Calculations on the reaction O-H* + Hf(NEtMe)4 → O-Hf(NEtMe)3* + HNEtMe (Hf(NEtMe)4 = tetrakis(ethylmethylamido)hafnium) at a full inhibitor layer of butylphosphonic acid (bound by BuPO3H2 + OH* → PC4H10O3* + H2O; 3.3 per nm²), less one molecule per cell, on amorphous HfO2 surface bearing 6.7 OH groups per nm² (1.19 nm² cell, gas at 10 Pa) with transition-state theory on r²SCAN+rVV10 (remark: not checked against measurements; one patch of a glass that a learned potential made; with estimated vibrations) yield a log10 of the prefactor of the reaction from the adsorbed state in s⁻¹ (250 °C) of 9.3 and a log10 of the rate constant of the reaction from the adsorbed state in s⁻¹ (250 °C) of 4.2.